Computed values

cubic Laves phase NdMg₂; DFT-r2SCAN; electron occupation of the 5d subshell per neodymium atom: 2.7; Nd 5d-band center vs. EF (occupied states): -1.13 eV